Simulation summary

- BeZnS2 (Pna21), (100) surface, 9.3 Å film: PET-OMAD-S (machine-learned potential) surface energy σ 0.5 J/m²
- Y3Ru3Ga8 (C2/m), neutral gallium-on-ruthenium antisite (Ga_Ru) (6-fold site), 28 atoms per supercell: r²SCAN density of states within about 0.4 eV of the Fermi energy 0.464 states/eV per atom
- MgPtAl5 (P4/mmm), neutral Al-on-Mg antisite, 28-atom cell, from the pure elements: GGA-PBEsol defect formation energy 0.3 eV
- Nb4NiInC2 (P-6m2), neutral O interstitial, 32-atom cell, from the pure elements: DFT-LDA (remark: doubtful: it includes the strain energy of another functional's geometry) defect formation energy -2.1 eV
- (010) Pb5S4Te surface (Immm), 12.1 Å thin film: r²SCAN average nearest-neighbour interatomic distance 2.762 Å, separation of the film's two opposite outermost atomic planes 10.68 Å, minimum interatomic distance 2.685 Å
- In4AlGa3S6Se2, freestanding sheet: r²SCAN (remark: doubtful) hole effective mass (harmonic mean over directions) 3.569 m_e
- TiV3C2P2 (P3m1), neutral N interstitial, 32-atom cell: HSE density of states within about 0.4 eV of the Fermi energy 0.314 states/eV per atom
- (0001) elemental manganese surface (R-3m), 9.9 Å thin film: r²SCAN density of states within about 0.2 eV of the Fermi energy 1.212 states/eV per atom
- CoAg (P-3m1), nickel at the cobalt position (Ni_Co) (3-fold site), 6.25% Ni substitution: r²SCAN density of states within about 0.4 eV of the Fermi energy 0.653 states/eV per atom, spin polarization P close to the Fermi level -55.43 %, net spin magnetic moment per cell 28.82 μ_B, largest single-site spin moment (m_max) 2.024 μ_B
- (010) Sr2Ag2Ge surface (C2/c), 8.9 Å thin film: SOGGA (remark: doubtful: it includes the strain energy of another functional's geometry) surface energy σ 0.8 J/m²
- BaSrCrO4 (P21/m), (010) surface, 14.4 Å film: r²SCAN electron affinity (EA) 2.4 eV
- (100) Y5SiSe4 surface (I4/m), 4.5 Å thin film: MS1 density of states within about 0.2 eV of the Fermi energy 0.438 states/eV per atom